Computed values

[r²SCAN+U] CaCr2HfO6 in R3: average volume per atom = 11.1 Å³ per atom
[HSE06] LaSc2Ir9 in R-3m: calculated E_gap = 0.00 eV
[r²SCAN] tetragonal La2RuRh3Sb4 in P-4m2, #115: per-atom electron population of the occupied La(5d) states = 2.2, La 5d-band center vs. EF (occupied states) = -2.50 eV, per-atom electron population of the occupied La(4f) states = 0.2, La 4f-band center vs. EF (occupied states) = -1.80 eV, per-atom electron population of the occupied Ru(4d) states = 7.5, Ru 4d-band center vs. EF (occupied states) = -2.20 eV
[r²SCAN] orthorhombic FeRh4Ir in Pmmm, #47: nearest-neighbour Rh–Rh distance = 2.63 Å, nearest-neighbour Fe–Rh distance = 2.66 Å, nearest-neighbour Rh–Ir distance = 2.68 Å
[HSE06] orthorhombic Sr5P4 in Cmce, #64: calculated min. direct gap = 1.85 eV, calculated SOC-corrected band gap = 1.49 eV
[r²SCAN] hexagonal CaZn2 in P6_3/mmc, #194: width of the energy range where the principal components of Re ε differ in sign = 0.00 eV, average imaginary part of the interband relative permittivity (800–2500 nm) = 40
[r²SCAN+rVV10] monoclinic C14H10Cl2N2 in P2_1/c, #14: magnitude of the Cl quadrupole coupling constant = 68.5 MHz, frequency of the uppermost Cl NQR line = 34.4 MHz
[r²SCAN] tetragonal HfNi2Pt in P4/mmm, #123: absorptive part of the interband relative permittivity at 3 eV = 27, absorptive part of the interband relative permittivity at 5 eV = 8.0